How well do first-principles methods describe Eu2RuH6 (Fm-3m)?

Lattice constant a. In the lab it is 7.566 Å (Sr2RuH6 type, X-ray powder diffraction). Calculations give 7.341 Å with DFT (PBEsol).